First-principles data

We ran PBEsol on RuOs3GeSn3 (space group P1) and found that its formation energy is 0.25 eV per atom.
When Si5C3Ge2 (space group C2) is calculated with PBEsol, the formation energy is 0.13 eV per atom.
We ran PBE+D3 on ordered Ga0.5Al0.25In0.25As0.5Sb0.5 (space group Pm) and found that its formation energy is -0.25 eV per atom.
When Sn2Si2Ge3C (space group Cm) is calculated with PBE, the formation energy is 0.40 eV per atom.
When a sheet of γ-InSe (space group R3m) (1 layer) is calculated with r2SCAN+D3(BJ) (remark: doubtful: it includes the strain energy of another functional's geometry), the formation energy is -0.61 eV per atom.
We ran PET-OMat-S (machine-learned potential) on ordered In0.625Al0.375As0.125P0.125Sb0.75 (space group Pm) and found that its formation energy is -0.15 eV per atom.
We ran LDA on Ti4CN (space group C2/m) (remark: doubtful: it includes the strain energy of another functional's geometry) and found that its formation energy is -1.15 eV per atom.
We ran PBE on PdNiGe2 (space group Pmn21) and found that its formation energy is -0.34 eV per atom.
When ordered Ge1.5SnSi0.5N4 (space group R-3m) is calculated with PBEsol, the formation energy is -0.21 eV per atom.
Measurements on Rb2CO3 (P21/c) find a formation enthalpy of -1136 kJ/mol (298 K). We ran r2SCAN on rubidium carbonate (space group P63/mcm) and found that its formation energy is -1.84 eV per atom.
When Co2NdGe2 (space group I4/mmm) is calculated with PBEsol (remark: not the ground state), the formation energy is -0.62 eV per atom.
When SnSiO4 (space group C2) is calculated with LDA (remark: doubtful: it includes the strain energy of another functional's geometry), the formation energy is -2.25 eV per atom.
We ran PBE on ScInGa2O6 (space group P-3m1) (remark: doubtful: it includes the strain energy of another functional's geometry) and found that its formation energy is -2.16 eV per atom.
When ilmenite NaSbO3 (space group R-3) is calculated with MACE-MPA-0 (machine-learned potential), the formation energy is -1.80 eV per atom.
We ran PBE on HfZrNb2O8 (space group P422) and found that its formation energy is -2.91 eV per atom.
When ordered Sn0.25Ge0.625Si0.125 (space group P3m1) is calculated with MACE-MPA-0 (machine-learned potential), the formation energy is 0.07 eV per atom.
When Ga2InAl3P3As3 (space group Cm) is calculated with PET-MAD-S 1.6 (machine-learned potential), the formation energy is -0.55 eV per atom.
We ran r2SCAN+rVV10 on Ni7Fe3Mn2 (space group Fmmm) (remark: doubtful: it includes the strain energy of another functional's geometry) and found that its formation energy is -0.13 eV per atom.
We ran PBE+D3(BJ) on ordered Ga2S1.5Te1.5 (space group Cm) and found that its formation energy is -0.31 eV per atom.
When VHf2S6 (space group C2/m) is calculated with MACE-MPA-0 (machine-learned potential) (remark: doubtful: it includes the strain energy of another functional's geometry), the formation energy is -1.27 eV per atom.
When WGeSi (space group C2/m) is calculated with PET-OMAD-S (machine-learned potential), the formation energy is -0.22 eV per atom.
We ran PET-OMAD-S (machine-learned potential) on SnGeSeTe (space group R3m) and found that its formation energy is -0.26 eV per atom.
When an atomically thin sheet of ordered W0.5Mo0.5STe (space group Cm) (1 layer) is calculated with LDA (remark: doubtful: it includes the strain energy of another functional's geometry), the formation energy is -0.58 eV per atom.
In the lab, GaS (P63/mmc) shows a formation enthalpy of -209.3 kJ/mol (298 K). We ran SevenNet-l3i5+D3(BJ) (machine-learned potential) on beta-gallium(II) sulfide (space group P63/mmc) and found that its formation energy is -0.73 eV per atom.